Simulation summary

## dissociation of adsorbed RhCl(CO)2 into adsorbed Rh(CO)2 and Cl on CH3-precovered Al/Rh-terminated RhAl(110) (5.9 CH3/nm²), cell cross-section 1.01 nm^2
optB88-vdW//rev-vdW-DF2 results
remark: the same calculation in rev-vdW-DF2 missed its lab check on clean surfaces' barriers; any barrier to entering the layer is left out; no saddle, as the path falls straight to the products; the top lies below the separated reactants or products
energy of the highest point on the proposed path relative to the gas-phase reactant: -2.73 eV

## SiH3CH3(a) → SiH2CH3(a) + H(a) on Si-terminated NbSi2(10-12) predosed to a coverage of 9.1 Cl atoms/nm², cell cross-section 1.53 nm^2
r²SCAN+rVV10//rev-vdW-DF2 results
remark: the same calculation in rev-vdW-DF2 missed its lab check on clean surfaces' barriers; the layer has a lower arrangement that the search missed; the surface itself rearranges; the layer rearranges into a higher form than its reference, and a lower one may exist; the search may have missed a lower arrangement of the layer; may include a further rebuilding of the surface; the barrier may be far too high, as the top wasn't joined to the reactant; getting through the layer probably has a higher barrier; no saddle, as the path falls straight to the products
energy of the highest point on the proposed path relative to the gas-phase reactant: 0.20 eV